crystal	space group	system	method	result
Ir5Al4Ge	P4/mmm	-2% uniaxial strain along [110]	v2-sregTM	mean density of states in a window of roughly ±0.2 eV centred on EF 0.286 states/eV per atom
cubic Mg3Y	No. 221	-	DFT-PBEsol	mean density of states in a window of roughly ±0.2 eV centred on EF 0.902 states/eV per atom; average electron speed at the Fermi level 4.464 10⁵ m/s
tetragonal HfTiMnNi	No. 99	-	r²SCAN+SOC	mean density of states in a window of roughly ±0.2 eV centred on EF 0.653 states/eV per atom
hexagonal Li5Ag	No. 189	-	hybrid DFT (HSE06)	mean density of states in a window of roughly ±0.2 eV centred on EF 0.346 states/eV per atom; G_Hill 6.62 GPa; Young's modulus E in the Hill approximation 17.89 GPa; single-crystal elastic constant C11 28.89 GPa; single-crystal elastic constant C12 19.43 GPa; single-crystal elastic constant C13 10.60 GPa
monoclinic InB4N3P2	No. 8	-	DFT-PBEsol	mean density of states in a window of roughly ±0.2 eV centred on EF 0.131 states/eV per atom
rhombohedral BaPdInSn	No. 160	-	rev-vdW-DF2	mean density of states in a window of roughly ±0.2 eV centred on EF 0.524 states/eV per atom; average electron speed at the Fermi level 5.285 10⁵ m/s
orthorhombic SrAl	No. 63	-	DFT-PBEsol	mean density of states in a window of roughly ±0.2 eV centred on EF 0.944 states/eV per atom; average electron speed at the Fermi level 3.049 10⁵ m/s; G_Hill 14.87 GPa; Young's modulus E in the Hill approximation 38.26 GPa; Hill-averaged Poisson ratio 0.287; longitudinal acoustic velocity (polycrystalline average) 4.127 km s⁻¹
orthorhombic LaYGaSn	No. 38	-	SCAN	mean density of states in a window of roughly ±0.2 eV centred on EF 0.768 states/eV per atom; average electron speed at the Fermi level 2.932 10⁵ m/s